Simulation summary

DD-PBE0 on HSE06 geometries predicts that a defect pair of Zn at a substitutional site and a Cu interstitial defect in diamond cubic elemental silicon (charge 0, spin 1/2, about Cs symmetry, nucleus: Si with 4 Si at 2.35 to 2.36 Å, 3.81 Å from the atom with the most spin, mean of 2 alike) (remark: the isotropic part lacks core polarization) has an isotropic HFCC of ²⁹Si of -5.46 MHz and an anisotropic HF interaction constant b for ²⁹Si (defined by A∥ = a + 2b) of -2.38 MHz.